Calculations on a shorted capacitor of wurtzite Al0.67Sc0.33N (0001) on W(110) and under Al(111) (8 cation planes thick, ordered alloy with zigzag chains of the rarer cation, bcc W and fcc Al strained to fit the film, abrupt single-domain model, polarized away from the top interface, at the interface that the polarization points away from) with r²SCAN+rVV10 (remark: not checked against measurements; an electrode reconstructed) yield an areal density of N(film)–Al(electrode) contacts of 10.9 per nm², a shortest contact distance between film N and electrode Al atoms of 1.92 Å, an average contact length d_avg from nitrogen in the film to aluminum in the electrode of 1.94 Å, an areal density of Sc(film)–Al(electrode) contacts of 14.5 per nm², a shortest contact distance between film Sc and electrode Al atoms of 2.94 Å and an average contact length d_avg from scandium in the film to aluminum in the electrode of 3.25 Å.